DFT results

Ba2YHfO6 (Fm-3m)
functional: DFT-r2SCAN
2p orbital population per O atom (occupied states): 5.0
band center ε_2p − E$_F$ of occupied O states: -1.43 eV

C8H12CdN6S4 (P21/c)
functional: r2SCAN+rVV10
4d orbital population per Cd atom (occupied states): 10
Cd 4d-band center vs. VBM (occupied states): -7.12 eV
2p orbital population per C atom (occupied states): 2.5
C 2p-band center vs. VBM (occupied states): -4.76 eV
2p orbital population per N atom (occupied states): 3.6
N 2p-band center vs. VBM (occupied states): -4.39 eV

CaBiTiO5 (P21/c)
functional: DFT-r2SCAN
6s orbital population per Bi atom (occupied states): 1.4
band center ε_6s − E$_F$ of occupied Bi states: -8.70 eV
6p orbital population per Bi atom (occupied states): 1.2
band center ε_6p − E$_F$ of occupied Bi states: -4.53 eV
3d orbital population per Ti atom (occupied states): 2.0
band center ε_3d − E$_F$ of occupied Ti states: -3.43 eV

YAg$_2$SnS$_4$ (#10)
functional: DFT-r2SCAN
3p orbital population per S atom (occupied states): 4.8
band center ε_3p − E$_F$ of occupied S states: -3.48 eV